Calculated properties

At the DFT (PBEsol) level, AgBSe2 in I-42d (remark: doubtful: the cell is unstable against strain in DFT) shows an elastic constant C11 of 125.7 GPa, an elastic constant C12 of 75.12 GPa, an elastic constant C13 of 71.70 GPa, an elastic constant C33 of 90.26 GPa and an elastic constant C44 of -21.23 GPa. At the DFT-LDA level, AsSiTe₂Ti₂ in P4̄m2 shows a formation energy of -0.71 eV per atom. At the PBEsol+DMFT level, GdGe₂MnO₇ in Cmme shows a largest lasting moment of a d shell in the paramagnet of 3.921 μB and a largest instantaneous moment of a d shell of 3.996 μB. At the r2SCAN+D3(BJ) level, CdI₄Mg in R3̄m shows a lattice constant a of 4.206 Å and a lattice constant c of 41.52 Å. At the DFT-LDA level, a (111)-cut slab of Mg₈SiSn₃ (~12 Å thick, outermost Mg replaced by Hg) shows a work function of 4.48 eV. At the HISS level, Ag₄Au₄Cu₂Mn in Cm (remark: doubtful: it includes the strain energy of another functional's geometry) shows an energy of mixing from MnAu8Cu2 and MnAg8Cu2 in the C2/m structure of -35.64 meV/atom. According to DFT-LDA, CdPb₃S₂Te₂ in Pm (remark: doubtful: it includes the strain energy of another functional's geometry) has a formation energy of -0.40 eV per atom. According to vdW-DF-cx, AuHfHgLi₃ in P3m1 has a density of states within about 0.4 eV of the Fermi level of 0.538 states/eV per atom. At the DD-r2SCANH level, CsKSSr₂Te₂ in Cm shows a computed band gap of 3.46 eV. According to PBEsol+SOC, the BNU(100) surface in Cmcm (thickness t = 5.3 Å) (remark: doubtful: it includes the strain energy of another functional's geometry) has a surface energy of 2.79 J/m². At the DFT (PBEsol) level, a sheet of NbCrS5 in P21/m (1 layer) shows a work function of 5.00 eV. At the LDA+U level, a Si atom occupying a Bi lattice site in Bi₂Ge₃O₉ in P6₃/m (1 of 4 replaced) shows a net spin moment of the cell of 0.999 μB and a largest spin moment on one atom of 0.299 μB. At the r2SCAN+D3(BJ) level, Li substituting for Ag in AgNCO in P21/m (12.5% Li) (remark: doubtful) shows a lattice constant b of 6.227 Å, a lattice constant c of 5.401 Å and a mean distance from the doped site to its 2 nearest neighbours of 1.989 Å. At the DFT (r2SCAN) level, Ba substituting for Sr in SrNi2Si2N in I4/mmm (1 in 5) shows a density of states within about 0.4 eV of the Fermi level of 0.355 states/eV per atom. At the DFT (PBEsol) level, Ge₄ScZr in Amm2 shows a volume of 17.7 Å³ per atom. At the SevenNet-l3i5 (machine-learned potential) level, Cd2HgTe3 in Pmn21 shows a volume of 36.6 Å³ per atom. At the HISS level, a sheet of Sb2Se3 shows an electron affinity of 3.69 eV. According to DFT (r2SCAN), a neutral Al antisite on the Ta site in AlIrTa in P6̄2m (27-atom supercell) has a density of states within about 0.4 eV of the Fermi level of 0.393 states/eV per atom. At the hybrid DFT (HSE06) level, AlInSc₄ in Amm2 shows a volume of 22.3 Å³ per atom. According to HSEsol+SOC, Rh₂Sn in Pnma has a density of states within about 0.4 eV of the Fermi level of 0.516 states/eV per atom. At the SG4 level, a Pb atom occupying a Sb lattice site in Cu₄InSb in F4̄3m (1 of 4 replaced) shows a computed gap between filled and empty levels of 0.000 eV. At the mBEEF level, a 2D sheet of S₂Se₂TiZr in P2/m (1 ML) shows an electron affinity of 5.81 eV. At the DFT (r2SCAN) level, CsK2Cu3Sb2 in R-3m shows a lattice constant a of 6.126 Å and a lattice constant c of 22.16 Å. At the DFT (PBEsol) level, a neutral Sn vacancy in SnSi5C6 in P-4m2 (48-atom cell) (remark: doubtful: the moment doesn't fit the electron count, so bands are partly filled on this k-mesh) shows a net spin moment of the cell of 0.999 μB and a largest spin moment on one atom of 0.121 μB.